First-principles data

| crystal | space group | system | functional | median free path (heat carriers) [nm] | median speed (heat carriers) [km/s] | median lifetime (heat carriers) [ps] |
|---|---|---|---|---|---|---|
| CuPt-ordered In$_{0.5}$Ga$_{0.5}$As | R3m | T = 300 K | r2SCAN+rVV10 | 160 | 2.3 | 76 |
| Gd2Hf2O5S2 | I4/mmm | at 600 K | DFT-r2SCAN | 21 | 2.7 | 7.6 |
| MoO$_{3}$-II | - | T = 600 K | r2SCAN+rVV10 | 5.6 | 3.4 | 1.8 |
| Mg2MnO4 | Cmmm | at 300 K | r2SCAN+U | 29 | 4.7 | 6.5 |